r2SCAN meta-GGA gives calcium diffusion via vacancies in zirconium disilicide (ZrSi$_{2}$) in Cmcm, #63 (on Si's site, paired with a Si vacancy, axes c < a < b, rich limits from the pure elements or spontaneous vacancy formation, competing phases ignored) (remark: this method missed its lab check; diffusion in real samples may be far faster) an activation energy of diffusion with equilibrium vacancies, Zr-rich of 0.80 eV and an activation energy of diffusion with equilibrium vacancies, Si-rich of 1.59 eV.
RPBE on r2SCAN geometries gives indium diffusion via vacancies in Al1 Mo3 in Pm$\bar{3}$n, #223 (at a Mo lattice site with a paired Mo vacancy, rich limits bounded by the pure elements or by spontaneously forming vacancies, no competing compounds included) (remark: the same calculation in r2SCAN missed its lab check; an upper bound; diffusion in real samples may be far faster) an activation energy of diffusion with equilibrium vacancies, Mo-rich of 5.34 eV and an activation energy of diffusion with equilibrium vacancies, Al-rich of 5.03 eV.
PBEsol on r2SCAN geometries gives osmium diffusion via vacancies in iridium (Ir) in Fm$\bar{3}$m, #225 (on the Ir sublattice, in a pair with one Ir vacancy) (remark: the same calculation in r2SCAN missed its lab check on differences between solutes) an activation energy of diffusion with equilibrium vacancies of 5.20 eV and an activation energy of diffusion at a fixed vacancy concentration of 3.36 eV.
PBEsol on r2SCAN geometries predicts that scandium diffusion via vacancies in trinickel silicide (Ni$_{3}$Si) in Pm$\bar{3}$m, #221 (solute Sc substituted for Ni plus an Ni vacancy as the starting pair, whose minimum-energy configuration has Sc on the Si site, rich conditions bounded by the pure elements or by vacancies forming spontaneously, ignoring competing phases) (remark: the same calculation in r2SCAN missed its lab check; an upper bound; diffusion in real samples may be far faster) has an activation energy of diffusion with equilibrium vacancies, Ni-rich of 2.53 eV and an activation energy of diffusion with equilibrium vacancies, Si-rich of 1.83 eV.
PBEsol on r2SCAN geometries gives zirconium diffusion via vacancies in pentatitanium trisilicide (Ti$_{5}$Si$_{3}$) in P6$_{3}$/mcm, #193 (at a Ti lattice site with a paired Ti vacancy, rich limits bounded by the pure elements or by spontaneously forming vacancies, no competing compounds included) (remark: the same calculation in r2SCAN missed its lab check; a structure wasn't relaxed in its final electronic state; diffusion in real samples may be far faster) an activation energy of diffusion with equilibrium vacancies, Ti-rich of 5.88 eV and an activation energy of diffusion with equilibrium vacancies, Si-rich of 4.54 eV.
optB86b-vdW on r2SCAN geometries gives Ga migration by the vacancy mechanism in RhAl in Pm-3m (on Rh's site, paired with a vacancy of Rh, rich limits set by the pure elements or spontaneous vacancies, ignoring other compounds) (remark: the same calculation in r2SCAN missed its lab check; an upper bound; diffusion in real samples may be far faster) an activation energy of diffusion with equilibrium vacancies, Rh-rich of 4.79 eV and an activation energy of diffusion with equilibrium vacancies, Al-rich of 3.05 eV.
r2SCAN meta-GGA predicts that sodium diffusion via vacancies in rhenium (Re) in P6$_{3}$/mmc, #194 (on the Re sublattice, in a pair with one Re vacancy) (remark: this method missed its lab check on differences between solutes) has an activation energy of diffusion with equilibrium vacancies of 4.39 eV and an activation energy of diffusion at a fixed vacancy concentration of 1.13 eV.
RPBE on r2SCAN geometries gives antimony diffusion via vacancies in tantalum monocarbide (TaC) in Fm$\bar{3}$m, #225 (at a Ta lattice site with a paired Ta vacancy, rich limits bounded by the pure elements or by spontaneously forming vacancies, no competing compounds included) (remark: the same calculation in r2SCAN missed its lab check; diffusion in real samples may be far faster) an activation energy of diffusion with equilibrium vacancies, Ta-rich of 7.36 eV and an activation energy of diffusion with equilibrium vacancies, C-rich of 6.95 eV.
optB86b-vdW on r2SCAN geometries gives calcium diffusion via vacancies in tungsten carbide (WC) in P$\bar{6}$m2, #187 (at a W lattice site with a paired W vacancy, rich limits bounded by the pure elements or by spontaneously forming vacancies, no competing compounds included) (remark: the same calculation in r2SCAN missed its lab check; may not be converged with the cell's size; diffusion in real samples may be far faster) an activation energy of diffusion with equilibrium vacancies, W-rich of 9.45 eV and an activation energy of diffusion with equilibrium vacancies, C-rich of 8.96 eV.
PBEsol on r2SCAN geometries gives Rh migration by the vacancy mechanism in TiC in Fm-3m (on Ti's site, paired with a vacancy of Ti, rich limits set by the pure elements or spontaneous vacancies, ignoring other compounds) (remark: the same calculation in r2SCAN missed its lab check; an upper bound; a lower path may be missing; diffusion in real samples may be far faster) an activation energy of diffusion with equilibrium vacancies, Ti-rich of 9.24 eV and an activation energy of diffusion with equilibrium vacancies, C-rich of 8.57 eV.
optB86b-vdW on r2SCAN geometries predicts that Sc migration by the vacancy mechanism in NbAl3 in I4/mmm (on Al's site, paired with a vacancy of Al, rich limits set by the pure elements or spontaneous vacancies, ignoring other compounds) (remark: the same calculation in r2SCAN missed its lab check; diffusion in real samples may be far faster) has an activation energy of diffusion with equilibrium vacancies, Nb-rich of 2.76 eV and an activation energy of diffusion with equilibrium vacancies, Al-rich of 3.32 eV.
RPBE on r2SCAN geometries predicts that gallium diffusion via vacancies in titanium diboride (TiB$_{2}$) in P6/mmm, #191 (at a Ti lattice site with a paired Ti vacancy, rich limits bounded by the pure elements or by spontaneously forming vacancies, no competing compounds included) (remark: the same calculation in r2SCAN missed its lab check; may not be converged with the cell's size; an upper bound; diffusion in real samples may be far faster) has an activation energy of diffusion with equilibrium vacancies, Ti-rich of 9.67 eV and an activation energy of diffusion with equilibrium vacancies, B-rich of 6.56 eV.
r2SCAN meta-GGA predicts that La migration by the vacancy mechanism in OsAl in Pm-3m (on Al's site, paired with a vacancy of Al, rich limits set by the pure elements or spontaneous vacancies, ignoring other compounds) (remark: this method missed its lab check; an upper bound; diffusion in real samples may be far faster) has an activation energy of diffusion with equilibrium vacancies, Os-rich of 5.84 eV and an activation energy of diffusion with equilibrium vacancies, Al-rich of 6.72 eV.
PBEsol on r2SCAN geometries predicts that lithium diffusion via vacancies in tantalum mononitride (TaN) in P$\bar{6}$2m, #189 (at a Ta lattice site with a paired Ta vacancy, rich limits bounded by the pure elements or by spontaneously forming vacancies, no competing compounds included) (remark: the same calculation in r2SCAN missed its lab check; may not be converged with the cell's size; a structure wasn't relaxed in its final electronic state; diffusion in real samples may be far faster) has an activation energy of diffusion with equilibrium vacancies, Ta-rich of 7.64 eV and an activation energy of diffusion with equilibrium vacancies, N-rich of 4.95 eV.
RPBE on r2SCAN geometries gives bismuth diffusion via vacancies in Al3 Ru2 in I4/mmm, #139 (at an Al lattice site with a paired Al vacancy, rich limits bounded by the pure elements or by spontaneously forming vacancies, no competing compounds included) (remark: the same calculation in r2SCAN missed its lab check; an upper bound; diffusion in real samples may be far faster) an activation energy of diffusion with equilibrium vacancies, Ru-rich of 2.64 eV and an activation energy of diffusion with equilibrium vacancies, Al-rich of 3.76 eV.
r2SCAN meta-GGA predicts that antimony diffusion via vacancies in hafnium monocarbide (HfC) in Fm$\bar{3}$m, #225 (at a Hf lattice site with a paired Hf vacancy, rich limits bounded by the pure elements or by spontaneously forming vacancies, no competing compounds included) (remark: this method missed its lab check; a lower path may be missing; diffusion in real samples may be far faster) has an activation energy of diffusion with equilibrium vacancies, Hf-rich of 11.68 eV and an activation energy of diffusion with equilibrium vacancies, C-rich of 10.23 eV.
PBEsol on r2SCAN geometries gives Zn migration by the vacancy mechanism in Pd2Si in P-62m (on Pd's site, paired with a vacancy of Pd, rich limits set by the pure elements or spontaneous vacancies, ignoring other compounds) (remark: the same calculation in r2SCAN missed its lab check; diffusion in real samples may be far faster) an activation energy of diffusion with equilibrium vacancies, Pd-rich of 2.88 eV and an activation energy of diffusion with equilibrium vacancies, Si-rich of 1.74 eV.
r2SCAN meta-GGA gives tungsten diffusion via vacancies in niobium disilicide (NbSi$_{2}$) in P6$_{2}$22, #180 (at a Nb lattice site with a paired Nb vacancy, rich limits bounded by the pure elements or by spontaneously forming vacancies, no competing compounds included) (remark: this method missed its lab check; diffusion in real samples may be far faster) an activation energy of diffusion with equilibrium vacancies, Nb-rich of 9.22 eV and an activation energy of diffusion with equilibrium vacancies, Si-rich of 7.62 eV.
RPBE on r2SCAN geometries predicts that osmium diffusion via vacancies in dinickel silicide (Ni$_{2}$Si) in Pnma, #62 (Ni sublattice, paired with V_Ni, lattice parameters b < a < c, rich limits at the elemental references or the onset of spontaneous vacancy formation, other compounds not considered) (remark: the same calculation in r2SCAN missed its lab check; diffusion in real samples may be far faster) has an activation energy of diffusion with equilibrium vacancies, Ni-rich of 2.55 eV and an activation energy of diffusion with equilibrium vacancies, Si-rich of 1.78 eV.
RPBE on r2SCAN geometries gives tin diffusion via vacancies in Ru1 Ti1 in Pm$\bar{3}$m, #221 (at a Ru lattice site with a paired Ru vacancy, rich limits bounded by the pure elements or by spontaneously forming vacancies, no competing compounds included) (remark: the same calculation in r2SCAN missed its lab check; a structure wasn't relaxed in its final electronic state; an upper bound; diffusion in real samples may be far faster) an activation energy of diffusion with equilibrium vacancies, Ru-rich of 6.27 eV and an activation energy of diffusion with equilibrium vacancies, Ti-rich of 4.79 eV.
PBEsol on r2SCAN geometries gives La migration by the vacancy mechanism in Ti3SiC2 in P63/mmc (on Si's site, paired with a vacancy of Si) (remark: the same calculation in r2SCAN missed its lab check; diffusion in real samples may be far faster) an activation energy of diffusion with equilibrium vacancies, referenced to bulk Si of 3.20 eV.
RPBE on r2SCAN geometries predicts that zinc diffusion via vacancies in Al3 Ni2 in P$\bar{3}$m1, #164 (at a Ni lattice site with a paired Ni vacancy, rich limits bounded by the pure elements or by spontaneously forming vacancies, no competing compounds included) (remark: the same calculation in r2SCAN missed its lab check; an upper bound; diffusion in real samples may be far faster) has an activation energy of diffusion with equilibrium vacancies, Ni-rich of 4.44 eV and an activation energy of diffusion with equilibrium vacancies, Al-rich of 2.95 eV.
PBEsol on r2SCAN geometries predicts that rhenium diffusion via vacancies in trimolybdenum silicide (Mo$_{3}$Si) in Pm$\bar{3}$n, #223 (at a Mo lattice site with a paired Mo vacancy, rich limits bounded by the pure elements or by spontaneously forming vacancies, no competing compounds included) (remark: the same calculation in r2SCAN missed its lab check; diffusion in real samples may be far faster) has an activation energy of diffusion with equilibrium vacancies, Mo-rich of 5.21 eV and an activation energy of diffusion with equilibrium vacancies, Si-rich of 4.72 eV.
RPBE on r2SCAN geometries predicts that chromium diffusion via vacancies in zirconium monocarbide (ZrC) in Fm$\bar{3}$m, #225 (at a Zr lattice site with a paired Zr vacancy, rich limits bounded by the pure elements or by spontaneously forming vacancies, no competing compounds included) (remark: the same calculation in r2SCAN missed its lab check; a lower path may be missing; diffusion in real samples may be far faster) has an activation energy of diffusion with equilibrium vacancies, Zr-rich of 9.91 eV and an activation energy of diffusion with equilibrium vacancies, C-rich of 9.03 eV.
RPBE on r2SCAN geometries predicts that scandium diffusion via vacancies in ruthenium metal (Ru) in P6$_{3}$/mmc, #194 (on the Ru sublattice, in a pair with one Ru vacancy) (remark: the same calculation in r2SCAN missed its lab check on differences between solutes) has an activation energy of diffusion with equilibrium vacancies of 4.34 eV and an activation energy of diffusion at a fixed vacancy concentration of 1.69 eV.
PBEsol on r2SCAN geometries predicts that bismuth diffusion via vacancies in tantalum metal (Ta) in Im$\bar{3}$m, #229 (on the Ta sublattice, in a pair with one Ta vacancy) (remark: the same calculation in r2SCAN missed its lab check on differences between solutes) has an activation energy of diffusion with equilibrium vacancies of 3.70 eV and an activation energy of diffusion at a fixed vacancy concentration of 0.43 eV.
PBEsol on r2SCAN geometries gives Os migration by the vacancy mechanism in TiSi2 in Cmcm (on Ti's site, paired with a vacancy of Ti, axes a < c < b, rich limits set by the pure elements or spontaneous vacancies, ignoring other compounds) (remark: the same calculation in r2SCAN missed its lab check; an upper bound; diffusion in real samples may be far faster) an activation energy of diffusion with equilibrium vacancies, Ti-rich of 7.21 eV and an activation energy of diffusion with equilibrium vacancies, Si-rich of 5.20 eV.
optB86b-vdW on r2SCAN geometries predicts that tantalum diffusion via vacancies in zirconium diboride (ZrB$_{2}$) in P6/mmm, #191 (at a Zr lattice site with a paired Zr vacancy, rich limits bounded by the pure elements or by spontaneously forming vacancies, no competing compounds included) (remark: the same calculation in r2SCAN missed its lab check; may not be converged with the cell's size; diffusion in real samples may be far faster) has an activation energy of diffusion with equilibrium vacancies, Zr-rich of 11.90 eV and an activation energy of diffusion with equilibrium vacancies, B-rich of 8.74 eV.
RPBE on r2SCAN geometries gives tin diffusion via vacancies in vanadium mononitride (VN) in P$\bar{6}$m2, #187 (at a V lattice site with a paired V vacancy, rich limits bounded by the pure elements or by spontaneously forming vacancies, no competing compounds included) (remark: the same calculation in r2SCAN missed its lab check; a structure wasn't relaxed in its final electronic state; diffusion in real samples may be far faster) an activation energy of diffusion with equilibrium vacancies, V-rich of 5.95 eV and an activation energy of diffusion with equilibrium vacancies, N-rich of 4.00 eV.
optB86b-vdW on r2SCAN geometries gives rhodium diffusion via vacancies in aluminum (Al) in Fm$\bar{3}$m, #225 (on the Al sublattice, in a pair with one Al vacancy) (remark: the same calculation in r2SCAN missed its lab check on differences between solutes) an activation energy of diffusion with equilibrium vacancies of 1.87 eV and an activation energy of diffusion at a fixed vacancy concentration of 1.35 eV.
RPBE on r2SCAN geometries gives K migration by the vacancy mechanism in RuSi in Pm-3m (on Ru's site, paired with a vacancy of Ru, rich limits set by the pure elements or spontaneous vacancies, ignoring other compounds) (remark: the same calculation in r2SCAN missed its lab check; may not be converged with the cell's size; an upper bound; diffusion in real samples may be far faster) an activation energy of diffusion with equilibrium vacancies, Ru-rich of 3.70 eV and an activation energy of diffusion with equilibrium vacancies, Si-rich of 3.23 eV.
PBEsol on r2SCAN geometries gives iridium diffusion via vacancies in tantalum disilicide (TaSi$_{2}$) in P6$_{2}$22, #180 (at a Si lattice site with a paired Si vacancy, rich limits bounded by the pure elements or by spontaneously forming vacancies, no competing compounds included) (remark: the same calculation in r2SCAN missed its lab check; diffusion in real samples may be far faster) an activation energy of diffusion with equilibrium vacancies, Ta-rich of 2.11 eV and an activation energy of diffusion with equilibrium vacancies, Si-rich of 2.98 eV.